DFT results

* La2Ag3Cu3Al4 (#38): MACE-MPA-0 (machine-learned potential) E_form -0.3 eV per atom
* SnTiC2 (#166): PBE electronic DOS in a window of about ±0.2 eV centered on the Fermi energy 0.234 states/eV per atom, ⟨vF⟩ 5.174 10⁵ m/s
* SnScSbTe4, 2D form: BLYP (remark: doubtful) electron affinity (EA) 3.7 eV
* C (Fd-3m), -2% uniaxial strain along [001]: non-SCC DFTB (tight binding) calculated Eg^dir 7.273 eV; vs observed: unstrained C (diamond, Fd-3m): smallest direct gap = 7.4 eV (298 K)